Crystal & Symmetry & System & Method & Remark & Magnetic moment per atom [μB/atom] \\
\hline
monoclinic Sn$_3$VSSe$_7$ & Cm & nanosheet, 2 ML & HSE06+D3(BJ) & - & 0.08 \\
La3FeAu & C2/m & (010) surface, 3.8 Å film & r2SCAN+rVV10 & - & 0.04 \\
rhombohedral GdRbO$_2$ (11$\bar{2}$0) & R$\bar{3}$m & 5.3 Å thick film & LDA & - & 1.75 \\
tetragonal Pt$_4$Co$_5$ & I4/mmm & - & HSE06 & doubtful: the cells may be in different spin or electronic states, so their differences needn't come from the stated change & 1.35 \\